[PBE+D3(BJ)] CuSnO2 (P4mm), sheet, 2 layers (remark: doubtful): electronic density of states near the Fermi level (within about 0.2 eV) = 0.327 states/eV per atom
[optB88-vdW] HfNb3S8 (P-3m1, No. 164), atomically thin sheet, thickness of 2 layers: electronic density of states near the Fermi level (within about 0.2 eV) = 0.458 states/eV per atom
[GGA-PBEsol] MnAs (manganese arsenide) (Pnma, No. 62), (001) surface plane, 8.9 Å thick film: electronic density of states near the Fermi level (within about 0.2 eV) = 0.704 states/eV per atom, spin polarization near EF = -27.63 %, largest local magnetic moment (spin contribution) = 2.722 Bohr magnetons
[GGA-PBE] TiIrO4 (Cmmm, No. 65), (100) surface plane, 6.4 Å thick film: electronic density of states near the Fermi level (within about 0.2 eV) = 0.470 states/eV per atom
[GGA-PBE] ZrTiN2 (P4/mmm, No. 123): electronic density of states near the Fermi level (within about 0.2 eV) = 0.408 states/eV per atom, average vF = 7.420 10⁵ m/s
[WC] FeNiZnSn (P4mm, No. 99), (110) surface plane, 8.6 Å thick film: electronic density of states near the Fermi level (within about 0.2 eV) = 0.554 states/eV per atom, spin polarization near EF = -25.24 %, largest local magnetic moment (spin contribution) = 2.771 Bohr magnetons
[r²SCAN] Zr3C2N (P-31m, No. 162), (10-10) surface plane, 4.9 Å thick film: electronic density of states near the Fermi level (within about 0.2 eV) = 0.504 states/eV per atom
[GGA-PBE] AgCuAl2 (P-6m2, No. 187): electronic density of states near the Fermi level (within about 0.2 eV) = 0.251 states/eV per atom, average vF = 8.665 10⁵ m/s
[LDA] MnP-type cobalt arsenide, (001) surface plane, 11.7 Å thick film: electronic density of states near the Fermi level (within about 0.2 eV) = 0.532 states/eV per atom, largest local magnetic moment (spin contribution) = 0.001 Bohr magnetons
[GGA-PBE] Nb (niobium metal), (111) surface plane, 10.5 Å thick film: electronic density of states near the Fermi level (within about 0.2 eV) = 1.299 states/eV per atom
[GGA-PBE] WC-type tantalum mononitride, (11-20) surface plane, 5.9 Å thick film: electronic density of states near the Fermi level (within about 0.2 eV) = 0.562 states/eV per atom
[GGA-PBEsol] PdAg2 (C2/m, No. 12): electronic density of states near the Fermi level (within about 0.2 eV) = 0.312 states/eV per atom
[GGA-PBE] CrCTe (Pmn2_1, No. 31), (100) surface plane, 6.8 Å thick film: electronic density of states near the Fermi level (within about 0.2 eV) = 0.282 states/eV per atom, spin polarization near EF = 93.95 %, largest local magnetic moment (spin contribution) = 2.255 Bohr magnetons
[r²SCAN] Nb4C3 (R-3m, No. 166), (11-20) surface plane, 4.7 Å thick film: electronic density of states near the Fermi level (within about 0.2 eV) = 0.657 states/eV per atom
[GGA-PBEsol] ScTaFe2 (Fm-3m, No. 225), (110) surface plane, 6.4 Å thick film (remark: doubtful): electronic density of states near the Fermi level (within about 0.2 eV) = 1.356 states/eV per atom
[LDA] Ta2NbC3 (P-3m1, No. 164), (10-10) surface plane, 8.1 Å thick film: electronic density of states near the Fermi level (within about 0.2 eV) = 0.378 states/eV per atom